Simulation summary

1. a-Si$_{3}$N$_{4}$ with 4.3 NH$_{2}$/nm² and 4.3 NH/nm², reaction [CHO2]* + Hf(NMe2)4 → NMe2* + [CHO2]Hf(NMe2)3 (Hf(NMe2)4 = tetrakis(dimethylamido)hafnium) at a full inhibitor layer of HCOOH (bound by HCOOH + NH2* → CHO2* + NH3; 4.3 per nm²), 1.16 nm² cell, gas at 10 Pa: transition-state theory on r²SCAN+rVV10 (remark: not checked against measurements; an unconfirmed saddle; its edge-sharing tetrahedra may be unusually reactive; one patch of a glass that a learned potential made; other bonds change too; the slab has a lower form; with estimated vibrations) log10 of the net rate per site in s⁻¹ at 150 °C, ignoring competing reactions -3.1, log10 of the net rate per site in s⁻¹ at 250 °C, ignoring competing reactions -3.5, log10 of the net rate per site in s⁻¹ at 350 °C, ignoring competing reactions -3.8